Calculations on calcium scandium indium oxide (Ca2Sc3InO8) (Cm, no. 8) with GGA-PBEsol yield a conduction-band effective mass of 1.07 m_0.
With r²SCAN, we obtain for ordered RbCl0.8I0.2 (C2/m, no. 12) a conduction-band effective mass of 0.42 m_0.
Calculations on Sr4SeTe3 (Cmmm) with HLE17 (remark: doubtful) yield a conduction-band effective mass of 0.44 m_0.
With GGA-PBEsol, we obtain for ordered Ga0.4Al0.6N (Imm2, no. 44) a conduction-band effective mass of 0.25 m_0.
With GGA-PBEsol, we obtain for potassium cadmium hydride (K3CdH5) (I4/mcm, no. 140) a conduction-band effective mass of 0.57 m_0.
Calculations on rubidium scandium selenide (RbSc5Se8) (C2/m, no. 12) with SOGGA (remark: doubtful) yield a conduction-band effective mass of 0.60 m_0.
Calculations on ordered InSe0.5S0.5 (Imm2, no. 44) with r²SCAN+rVV10 yield a conduction-band effective mass of 0.15 m_0.
Calculations on SrAgBiSe3 (P21/m) with HLE17 yield a conduction-band effective mass of 0.32 m_0.
With r²SCAN, we obtain for BaLaNO (R3m, no. 160) a conduction-band effective mass of 0.67 m_0.
With mBEEF, we obtain for indium gallium aluminum antimonide (InGaAl3Sb5) (Imm2, no. 44) a conduction-band effective mass of 0.08 m_0.
With SG4, we obtain for rubidium potassium silver telluride (RbKAg2Te2) (P-3m1, no. 164) a conduction-band effective mass of 0.06 m_0.
With GGA-PBEsol, we obtain for titanium cobalt iridium arsenide (Ti4Co3IrAs4) (P-43m, no. 215) a conduction-band effective mass of 2.11 m_0.